DFT results

In the lab, PbS (Fm-3m) shows a cohesive energy of 2.95 eV per atom (heats of formation). galena (lead sulphide) was studied in AFQMC on cohesion (with the RPA's size correction), where its AFQMC cohesive energy equals 3.776 eV atom⁻¹ and its relative correlation contribution to the cohesive energy equals 55 %.

Within AFQMC on cohesion (with the RPA's size correction), orthorhombic K₂SiN₂ in Ibam, No. 72 is found to have an AFQMC cohesive energy of 3.928 eV atom⁻¹ and a relative correlation contribution to the cohesive energy of 47 %.

Within AFQMC on cohesion (with the RPA's size correction), MgHgO2 in R-3m is found to have an AFQMC cohesive energy of 3.61 eV atom⁻¹ and a relative correlation contribution to the cohesive energy of 50 %.

Li5PS in P63/mmc was studied in AFQMC on cohesion (with the RPA's size correction), where its AFQMC cohesive energy equals 3.17 eV atom⁻¹ and its relative correlation contribution to the cohesive energy equals 34 %.